Computed values

[a mean-field microkinetic model on RPBE//rev-vdW-DF2 (worse than guessing on published processes)] thermal ALD of Ir on Ir(111) using sequential pulses of Ir(EtCp)(COD), NH3 and H2, doses: 10 Pa for 2 s then 100 Pa for 10 s then 100 Pa for 10 s, with 5 s purges, cod: 1,5-cyclooctadiene (remark: this model missed its lab check; the model has no sink for the precursor's carbon, so any that stays limits growth; no growth of Ir; that may be false, as this functional puts deposition too far uphill): net GPC (Ir, 100 °C) = 0.00 atoms/nm², net GPC (Ir, 200 °C) = 0.00 atoms/nm², net GPC (Ir, 300 °C) = 0.00 atoms/nm², net GPC (Ir, 400 °C) = 0.00 atoms/nm²
[a mean-field microkinetic model on RPBE//rev-vdW-DF2 (worse than guessing on published processes)] thermal ALD of IrSi on Si-terminated IrSi(011) (axes b < a < c) from Ir(acac)3, then SiHCl3, then H2, doses: 10 Pa for 2 s then 100 Pa for 10 s then 100 Pa for 10 s, with 5 s purges, acac: acetylacetonate (remark: this model missed its lab check; growth from the precursor alone may be false; the model has no sink for the precursor's carbon, so any that stays limits growth; some by-products' volatility is assumed; no growth of IrSi; that may be false, as this functional puts deposition too far uphill): net GPC (Ir, 100 °C) = 0.00 atoms/nm², net GPC (Si, 100 °C) = 0.00 atoms/nm², net GPC (Ir, 200 °C) = 0.00 atoms/nm², net GPC (Si, 200 °C) = 0.00 atoms/nm²